DFT results

When a hydroxyl's O at interstitial H (charge +1) in amorphous InGaZnO4 of low density (5.24 g/cm³) is calculated with LAK ΔSCF on r2SCAN geometries (remark: a learned potential made the glass; some sites aren't minima in HSE06; some sites include a lasting rearrangement of the glass), the 1σ of the O 1s CLS (N = 36 sites) is 0.47 eV. When a hydroxyl's O at interstitial H (charge -1; with two electrons trapped on metals) in amorphous indium gallium zinc oxide with an atomic ratio of In:Ga:Zn = 1:4:1 is calculated with HSE06 ΔSCF on r2SCAN geometries (remark: a learned potential made the glass; some sites may ionize in a larger cell; some sites aren't minima in HSE06; most sites include a lasting rearrangement of the glass; most sites are probably less stable than at charge +1), the 1σ of the O 1s CLS (N = 34 sites) is 0.51 eV. We ran LAK ΔSCF on r2SCAN geometries on the O atom (of those within 4 Å) whose 1s level changes most at an O vacancy holding one H (charge -1; with two electrons trapped on metals) in amorphous GaZnO_x (Ga/Zn = 1/5) (remark: not checked against measurements; a learned potential made the glass; some sites may ionize in a larger cell; some sites aren't minima in HSE06; most sites are probably less stable than at charge +1) and found that its 1σ of the O 1s CLS (N = 25 sites) is 0.49 eV. When a hydroxyl's O at an O vacancy holding two H (charge +2) in amorphous InZnO_x (In/Zn = 2/1) is calculated with HSE06 ΔSCF on r2SCAN geometries (remark: a learned potential made the glass; some sites include a lasting rearrangement of the glass), the 1σ of the O 1s CLS (N = 8 sites) is 0.35 eV. When the O atom (of those within 4 Å) whose 1s level changes most at an O vacancy holding one H (charge -1; with two electrons trapped on metals) in amorphous InGaO_x (In/Ga = 1/1) is calculated with LAK ΔSCF on r2SCAN geometries (remark: not checked against measurements; a learned potential made the glass; some sites may ionize in a larger cell; some sites aren't minima in HSE06; some sites include a lasting rearrangement of the glass; most sites are probably less stable than at charge +1), the 1σ of the O 1s CLS (N = 33 sites) is 0.60 eV. We ran LAK ΔSCF on r2SCAN geometries on a hydroxyl's O at an O vacancy holding two H (charge +2) in amorphous InGaO_x (In/Ga = 2/1) (remark: a learned potential made the glass; some sites include a lasting rearrangement of the glass) and found that its 1σ of the O 1s CLS (N = 8 sites) is 0.41 eV. When a hydroxyl's O at interstitial H (charge +1) in amorphous In-Zn oxide (In:Zn = 1:3) is calculated with r2SCAN ΔSCF (remark: a learned potential made the glass; some sites include a lasting rearrangement of the glass), the 1σ of the O 1s CLS (N = 31 sites) is 0.42 eV. We ran HSE06 ΔSCF on r2SCAN geometries on the O atom (of those within 4 Å) whose 1s level changes most at an O vacancy holding one H (charge +1) in amorphous indium gallium zinc oxide with an atomic ratio of In:Ga:Zn = 10:1:1 (remark: not checked against measurements; a learned potential made the glass; some sites aren't minima in HSE06) and found that its 1σ of the O 1s CLS (N = 21 sites) is 0.35 eV.